[PBE+U] NiV3O6F2 (space group No. 38): a = 12.27 Å, unit cell dimension b = 6.257 Å, c-axis length = 6.794 Å
[DFT-PBEsol] Ba6AgIn (space group P-6m2), at 0.5 GPa: volume per atom = 40 Å³ per atom